crystal  space group  theory  calculated lowest direct energy gap at the G0W0 level including spin–orbit interaction [eV]  calculated ΔEg (direct minus fundamental, SOC-corrected G0W0) [eV]
orthorhombic LaScO3  Pnma  G0W0 from r2SCAN (with r2SCAN's spin-orbit coupling added)  6.98  0.00
ZnAl4As4Se  R3m  G0W0 from r2SCAN (with r2SCAN's spin-orbit coupling added)  2.67  0.31
Hg2ZnS3  Cmc21  G0W0 from r2SCAN (with r2SCAN's spin-orbit coupling added)  1.25  0.00
Ga2GeTe2  P3m1  G0W0 from r2SCAN (with r2SCAN's spin-orbit coupling added)  1.02  0.00
RbYCdS3  Cmcm  G0W0 from r2SCAN (with r2SCAN's spin-orbit coupling added)  4.28  0.00
Zn2TeSe  R3m  G0W0 from r2SCAN (with r2SCAN's spin-orbit coupling added)  1.63  0.00
AlAsO3  R-3  G0W0 from r2SCAN (with r2SCAN's spin-orbit coupling added)  7.27  0.59
layered LiNbO2  -  G0W0 from r2SCAN (with r2SCAN's spin-orbit coupling added)  2.39  0.00